Compound & Symmetry & Case & Method & Remark & Substitution energy [eV] \\
\hline
Hf$_3$TiSe$_6$Te$_2$ & P2/m, no. 10 & I$_{Se}$ (next to 3 Hf), 1 in 24 & rVV10 & - & 0.12 \\
Ga$_6$PAs$_3$Sb$_2$ & C2, no. 5 & Si$_{Ga}$ (next to 2 As, 1 P and 1 Sb), 1 in 24 & DFT (PBEsol) & doubtful & 0.88 \\
Sr$_3$Al$_2$Ge$_4$ & C2/m, no. 12 & Zn$_{Al}$, 1 in 6 & MS0 & doubtful: it includes the strain energy of another functional's geometry & 0.38 \\
BaAg$_3$Sn & I4mm, no. 107 & Cd$_{Ag}$ (5-fold site), 1 in 15 & rMS-RPBEl & doubtful: it includes the strain energy of another functional's geometry & -0.27 \\